Computed values

Calculations on Sc$_2$PBr (P4/mmm) with DFT (PBE) (remark: without LO-TO splitting) yield a highest Γ-point phonon frequency of 195 1/cm.
With MACE-MPA-0 (machine-learned potential), we obtain for Ni$_2$CuAg (F$\bar{4}$3m) (remark: without LO-TO splitting) a highest Γ-point phonon frequency of 210 1/cm.
Calculations on In4TeSe2S (P3m1) with PBE+D3(BJ) (remark: doubtful; without LO-TO splitting) yield a highest Γ-point phonon frequency of 246 1/cm.
Calculations on In$_3$Al (P4/mmm) with PET-OMAD-S (machine-learned potential) (remark: without LO-TO splitting) yield a highest Γ-point phonon frequency of 196 1/cm.